{"formula": "glassy InGaZnO4", "case": "Ga atom (bonded to 4 O at 1.83 to 1.86 Å) (the lower in coupling of 2 such), defect-free, quenched sample 8", "xc": "LAK on r2SCAN geometries", "remark": "such values missed their lab check; a learned potential made the glass", "⁷¹Ga QCC (C_Q) [MHz]": 11.8}